First-principles data

Calculations on a Zn atom (neighbours O at 1.96, 1.98, 2.12 and 2.23 Å; H at 1.81 Å; nearest metal Zn at 2.68 Å; 1.81 Å from the defect) at an O vacancy with one H 4.2 Å away (charge -1; as H on metal; the missing O was bonded to 2 In and 2 Zn; the metals nearest to the vacant site are In at 1.6 Å, Zn at 2.0 Å, Zn at 2.5 Å, In at 3.1 Å and Zn at 3.3 Å) in a-InZnO (In:Zn = 1:2) with LAK on r2SCAN geometries (remark: such values missed their lab check; a learned potential made the glass; it may ionize in a larger cell; metals trap two of the electrons, and in HSE06 such forms are almost never as stable as charge +1) yield a quadrupole coupling C_Q of ⁶⁷Zn of -17.9 MHz and a field-gradient asymmetry η of 0.43. With optB88-vdW//rev-vdW-DF2, we obtain for adsorbed Al(Me-amd) → adsorbed Al + adsorbed Me-amd on a mixed-terminated (Al/Ru) RuAl(110) slab (Me-amd: N,N'-dimethylacetamidinate) (remark: this method puts whole depositions too far uphill) a reaction energy (each species adsorbed separately) of 0.31 eV.